According to r²SCAN, AlInO3 (R3c) has an electron band mass of 0.32 mₑ.
At the PBE+D3(BJ) level, an ultrathin sheet of 3R-moly disulfide (1 layer thick) shows an electron band mass of 0.48 mₑ.
At the rev-vdW-DF2 level, AsClGe3S2Sn (Pm) shows an electron band mass of 0.39 mₑ.
At the PBE+D3(BJ) level, a sheet of Ga2TeSe (P63mc) (4 layers) (remark: doubtful) shows an electron band mass of 0.15 mₑ.
At the GLLB-SC level, an ultrathin sheet of tungsten(IV) sulfide (WS2) (P6_3/mmc) (2-layer) shows an electron band mass of 0.62 mₑ.
According to SCAN, a sheet of SnGeSe2 (Pmc21) (1 layer) has an electron band mass of 0.41 mₑ.
At the r2SCAN+rVV10 level, Ge3MgO6Sn2 (Pmm2) shows an electron band mass of 0.52 mₑ.
At the r2SCAN+rVV10 level, ordered MoS0.5Se1.5 (Cm) (remark: doubtful) shows an electron band mass of 0.58 mₑ.